Formula, Case, Theory, Remark, Shortest edge of the pseudocubic cell [Å], Middle edge of the pseudocubic cell [Å], Longest edge of the pseudocubic cell [Å]
P21/c monoclinic phase of HfO2 with Sc dopants at 6.25% of cation sites and charge-neutralizing O vacancies at 1.56% of sites, "in-plane lattice fixed to the polar phase's (111) plane at +2% biaxial strain, most stable orientation of this phase, one Hf30Sc2O63 special quasirandom structure", r²SCAN+rVV10, not checked against measurements, 4.938, 5.098, 5.292
m-phase Hf0.5Zr0.5O2 (P21/c) with a titanium content of 6.25% of all cations, "in-plane lattice fixed to the polar phase's (111) plane at +2% biaxial strain, most stable orientation of this phase, one Hf15Zr15Ti2O64 special quasirandom structure", DFT-PBEsol, not checked against measurements, 4.926, 5.095, 5.299